Computed values

When monolayer Ga2S3 in the α-In2Se3 structure (at +4% biaxial strain, relaxed from a polar start, fourfold metal below and sixfold above) is calculated with HSE06 on r2SCAN+rVV10 geometries (remark: not checked against measurements), the vertical 2D polarization (up is positive) is -13.51 pC/m and the V(top vacuum) − V(bottom vacuum) is -1.526 V.